HSE06 ΔSCF on r2SCAN+rVV10 geometries gives a C atom (in C10H24N3W; bonded to N and 3 C; one of 2 alike) of the adsorbed product of the step O-H* + W(NtBu)2(NMe2)2 → O-W(NtBu)2(NMe2)* + HNMe2 on α-cristobalite SiO₂(101) surface with 4.9 single silanol groups per nm² (coverage 0.61 per nm²) (remark: not checked against measurements; the product may have lower forms) a core-level C 1s binding-energy shift (relative to C bonded to N and 3 C in gaseous W(NtBu)2(NMe2)2) of 0.16 eV.